DFT results

Formula & Symmetry & System & Theory & Remark & WF [eV] & lab value \\
\hline
InBi (indium bismuthide) & P4/nmm, no. 129 & (101)-oriented surface, 10.4 Å thick film & vdW-DF3-opt1 & - & 4.14 & - \\
Rh2Ge & Pnma, no. 62 & (100)-oriented surface, 5.4 Å thick film & PBEsol & - & 4.77 & - \\
TaW6 & - & (10-10) film, about 10 Å thick ({541} on the underlying cubic axes) & PBEsol & - & 4.61 & - \\
bcc gold & - & (311)-oriented surface, 12.2 Å thick film & HISS & - & 5.27 & Au (phase not stated): work function 5.1 eV (measured in UHV) \\
Ba4Zn2In & R-3m, no. 166 & (10-11)-oriented surface, 14.6 Å thick film & vdW-DF & - & 0.73 & - \\
NbMo2Se4Te2 & - & atomically thin sheet & r2SCAN & - & 5.27 & - \\
YNi4Sn6 & I-42m, no. 121 & (001)-oriented surface, 9.3 Å thick film & r2SCAN & - & 4.61 & - \\
Au3InAl & P21/m & (001) surface, 16.1 Å film & PBEsol & - & 4.19 & - \\
Mg3La4Ge & P4/mmm, no. 123 & (110)-oriented surface, 13.9 Å thick film & HSE12s & - & 3.28 & - \\
HfZrS2Te2 & - & Bi dopant on a Te site (next to 2 Hf and 1 Zr) in a sheet, 12.5% Bi-doped & PBEsol & - & 4.96 & - \\
ScCr2Ga4 & I4/mmm, no. 139 & (101)-oriented surface, 11.8 Å thick film & r²SCAN+rVV10 & doubtful & 4.71 & - \\
MgSc5Se6 & C2/m, no. 12 & (010)-oriented surface, 17.2 Å thick film & r²SCAN+D3(BJ)-ATM & - & 3.02 & - \\
MgTaN2 & I4_1/amd, no. 141 & (101)-oriented surface, 7.7 Å thick film & MS-B86bl & doubtful & 2.28 & - \\
BaCaAu2As2 & P-3m1, no. 164 & (11-20)-oriented surface, 6.7 Å thick film & optB88-vdW & - & 3.94 & - \\
Mg6Pd2Zn & P-3m1 & (11-20) surface, 4.6 Å film & PBEsol & - & 3.54 & - \\
NaCrSe2 & R3m, no. 160 & (11-20)-oriented surface, 5.6 Å thick film & HSE03 & - & 4.57 & - \\